F at the Σ5 (310)[001] symmetric tilt grain boundary in fcc Au, substituting on the most compressed Au site, one solute atom per 0.54 nm² | r²SCAN (remark: this method missed its lab check) | segregation energy from a substitutional site in bulk Au (negative if bound): -0.12 eV